First-principles data

Calculations on silver nitrate (AgNO3) (Pbca, orthorhombic) with DFT (r2SCAN) yield a B/G of 4.02, a longitudinal sound velocity of 3.24 km/s, a transverse sound velocity of 1.40 km/s, a mean sound speed of 1.58 km/s, a T_Debye of 201 K and an amorphous limit of the lattice thermal conductivity of 0.62 W m-1 K-1.